mixed-valence perovskite AuCsCl3 by r2SCAN+rVV10 → E_form -1.32 eV per atom
RuYCaSrO6 in Pc, #7 by r²SCAN → E_form -2.72 eV per atom
VTl3Se4 in I-43m, #217 by r2SCAN+rVV10 → E_form -0.63 eV per atom
VCaF6 in P-1, #2 by r2SCAN+U → E_form -3.50 eV per atom
AgAsF6 in R-3 by r²SCAN → E_form -2.08 eV per atom
Cu2Na2TeO6 in C2/m, #12 by r²SCAN → E_form -1.28 eV per atom
BaCoSe2O6 in Pnma, #62 by r2SCAN+U → E_form -1.64 eV per atom
BaTiAs2O8 in C2/m, #12 by r²SCAN → E_form -2.29 eV per atom
FeCaAsF in P4/nmm, #129 by r²SCAN → E_form -2.01 eV per atom
Fe3V2Ge2 in R3m, #160 by r²SCAN → E_form -0.14 eV per atom
Cd2SeS in P-4m2, #115 by r2SCAN+rVV10 → E_form -0.75 eV per atom
LTT NiLa2O4 by r2SCAN+U → E_form -3.04 eV per atom